First-principles data

BaNi2Ge [Pmmn]
functional: PBEsol
bulk resistivity at room temperature: 22.2 μΩ-cm